Calculated properties

## α-cristobalite SiO2(101) at a single-silanol coverage of 4.9 groups/nm², etch step (*O)3Si(SH) + HCl(g) → (*O)2SiCl(SH) + *OH (HCl breaking the Si-O back bond), supercell cross-section 1.63 nm²
r2SCAN+rVV10 results
remark: so low a frequency is only rough
lower bound on the transition state's imaginary frequency: 105 cm-1